We ran r²SCAN on the Hf-Ti-Ru compound HfTi2Ru (space group Immm, No. 71) and found that its enthalpy of formation is -0.43 eV per atom. When rubidium strontium vanadium selenide (RbSrVSe4) (space group P2_1/m, No. 11) is calculated with r2SCAN+rVV10, the nearest-neighbour V–Se distance is 2.26 Å, the nearest-neighbour Sr–Se distance is 3.12 Å and the nearest-neighbour Rb–Se distance is 3.46 Å.